Q: What does PET-MAD-S 1.6 (machine-learned potential) give for MoSe8Ta2W (space group Pm) (remark: doubtful: it includes the strain energy of another functional's geometry)?
A: The formation enthalpy is -0.79 eV/atom.

Q: What does PBEsol give for Al2Ca4Cu3Zn3 (space group Pm)?
A: The formation enthalpy is -0.25 eV/atom.